At the EAM (force field) level, CoPtCu (No. 156) shows a volume of 12.4 Å³ per atom.

According to DFT (PBE), the GaAl4As5(11-20) surface (No. 160) (8.1 Å thick film) has an ionization potential of 5.28 eV.

According to PBE+D3(BJ), the hexagonal CdSe(11-20) surface (4.3 Å thick film) has a surface energy of 0.41 J/m².

At the r2SCAN meta-GGA level, iodine on the tellurium site (ITe) in a sheet of BiSbSe2Te (doped with 25% iodine) (remark: doubtful: the moment doesn't fit the electron count, so bands are partly filled on this k-mesh) shows a net spin moment of the cell of 0.556 μB and a largest spin moment on one atom of 0.040 μB.

According to optB86b-vdW, sulfur on the arsenic site (SAs) in GaAs (No. 119) (biaxial ε_∥ = -3% on (001), doping level 1/16) (remark: doubtful: it includes the strain energy of another functional's geometry) has a substitution energy of 0.05 eV.

According to PW91, SrCa2F6 (No. 164) has a calculated smallest direct gap of 7.421 eV.

According to DFT (PBEsol), the TiTaCN(11-20) surface (No. 160) (7.7 Å thick film) has a work function of 3.68 eV.

According to DFT (PBEsol), AlGaSb2 (No. 115) has a shear modulus (Hill average) of 29.91 GPa, a Young's modulus (Hill average) of 75.51 GPa, an energy of mixing from GaSb and AlSb in the F-43m structure of 4.284 meV/atom and a longitudinal speed of sound in a polycrystal of 4.363 km/s.

According to DFT (PBEsol), the TaAsP(100) surface (No. 12) (8.0 Å thick film) has a work function of 5.02 eV.

At the PET-OMat-S (machine-learned potential) level, the MoFePtNi(110) surface (No. 99) (7.6 Å thick film) shows a surface energy of 2.30 J/m².

At the RPBE level, a neutral Si-on-Ge antisite in SiGe (Pmma) (under -1.2% of biaxial strain in the (100) plane ({110} on the underlying cubic axes), 32-atom cell, Si-rich) (remark: doubtful: it includes the strain energy of another functional's geometry) shows a defect formation energy of -0.03 eV.

According to TPSS, titanium on the antimony site (TiSb) (site 1 of 3) in a sheet of BiSb3Se6 (sublattice concentration 1/6) (remark: doubtful) has a work function of 4.77 eV.

At the r²SCAN+D3(BJ) level, a two-dimensional crystal of ZrSn2S3Se3 (No. 8) (layer number N = 1) shows an energy of formation of -0.79 eV per atom.

According to DFT (PBEsol), eta-Hf3N2 (No. 166) has a volume of 13.6 Å³ per atom.

At the PET-MAD-S 1.6 (machine-learned potential) level, Rb2PtCl4 (No. 123) shows a volume of 32.1 Å³ per atom.

According to DFT (PBEsol), the (111) surface of In (Im-3m) (6.4 Å film) has a work function of 4.01 eV. When In (I4/mmm) is measured, the work function is 4.2 eV (clean surface in vacuum).

At the rVV10 level, In2SeS (No. 186) (remark: doubtful: the gap is so narrow that the bands may be inverted) shows a mean electron mass of 0.07 electron masses.

At the MS2 level, a sheet of Sn2GeSe6 (R-3) (2 layers) shows an electron affinity of 5.40 eV.

According to DFT-LDA, the Al2PAs(11-20) surface (No. 156) (9.8 Å thick film) has an electron affinity of 4.14 eV.

At the mBJ level, Ge2Bi2S5 (No. 8) shows a hole mass (harmonic mean over directions) of 0.513 m_e.

According to DFT (PBEsol), NaLiAsPN4 (No. 82) has a calculated smallest direct gap of 4.345 eV.

According to DFT (PBE), the MgCdSe2(11-20) surface (No. 156) (8.6 Å thick film) has an ionization potential of 6.07 eV.

At the PET-OMat-S (machine-learned potential) level, InGaNAs (No. 26) shows a bulk modulus of 78 GPa.

According to DFT (PBEsol), MgAlInTiN4 (P3m1) (remark: doubtful) has a mean electronic relative permittivity of 8.333 and a long-wavelength refractive index (mean over directions) of 2.887.

At the r²SCAN+rVV10 level, BiSbSeTe2 (No. 8) (remark: doubtful: it includes the strain energy of another functional's geometry) shows an energy of formation of -0.25 eV per atom.

At the PET-OMAD-S (machine-learned potential) level, a neutral Li interstitial in Ge2Si3C3Sn2 (Cm) (30-atom cell, from the pure elements) shows a defect formation energy of 0.13 eV.

According to optB86b-vdW, the (001) surface of δ′-Ti2N (I41/amd) (11.0 Å film) (remark: doubtful: it includes the strain energy of another functional's geometry) has a surface energy of 2.19 J/m².

At the DFT (PBEsol) level, neutral zirconium on the hafnium site (ZrHf) (site 2 of 2) in Hf2ZrTiO8 (No. 3) (supercell size: 36 atoms) shows a mean outward shift of the defect site's first shell of neighbours of 0.016 Å and a largest shift of a host atom of 0.025 Å.

According to DFT (PBEsol), bromine on the sulfur site (BrS) in TaInS2 (No. 156) (sublattice concentration 1/18) has a density of states within about 0.4 eV of the Fermi level of 0.330 states/eV per atom.

At the LAK level, a two-dimensional crystal of WTe2 shows an electron affinity of 3.24 eV.

According to DFT-LDA, the 2H-LiNbS2(11-20) surface (8.3 Å thick film) has an electron affinity of 4.19 eV.

According to MS2, carbon on the oxygen site (CO) in Hf6O (No. 163) (doped with 25% carbon) has a density of states within about 0.4 eV of the Fermi level of 0.593 states/eV per atom.